Computed values

Within r2SCAN+rVV10, Rb3Bi2As in C2/c, No. 15 is found to have a ΔH_f of -0.46 eV atom⁻¹.

Ti2ZnN in R-3m, No. 166 was studied in r2SCAN meta-GGA, where its ΔH_f equals -1.14 eV atom⁻¹.

HfWMn2 in Fm-3m was studied in r2SCAN meta-GGA, where its ΔH_f equals 0.06 eV atom⁻¹.

Within r2SCAN meta-GGA, Mg2AgAl3 in P6_3/mmc, No. 194 is found to have a ΔH_f of -0.08 eV atom⁻¹.

SrIrGaAl3 in Pmma was studied in r2SCAN meta-GGA, where its ΔH_f equals -0.62 eV atom⁻¹.

La2AuZn7 in P-4m2 was studied in r2SCAN meta-GGA, where its ΔH_f equals -0.42 eV atom⁻¹.

Within r2SCAN+rVV10, Li3Y2ScTe6 in C2/m, No. 12 is found to have a ΔH_f of -1.48 eV atom⁻¹.

Rb2PbUS4 in P2/m was studied in r2SCAN+rVV10, where its ΔH_f equals -1.47 eV atom⁻¹.

SrPb5S6 in C2/m, No. 12 was studied in r2SCAN+rVV10, where its ΔH_f equals -0.97 eV atom⁻¹.

Within r2SCAN+rVV10, C8H23Cl2N3V in Cc, No. 9 is found to have a ΔH_f of -0.32 eV atom⁻¹.

Li2GaH5 in I41/amd was studied in r2SCAN meta-GGA, where its ΔH_f equals -0.21 eV atom⁻¹.

Within r2SCAN+U, Co3O5F in P2/m, No. 10 is found to have a ΔH_f of -1.07 eV atom⁻¹.